First-principles data

* MoS2, 2D slab, uniaxially strained by +3% along a shortest lattice vector: REBO (force field) lowest optical phonon at the zone centre (negative if imaginary) 280.3 cm⁻¹
* AlVSe4, 2D slab, in-plane strain: +1.5%, biaxial: DFT-PBE work function 5.57 eV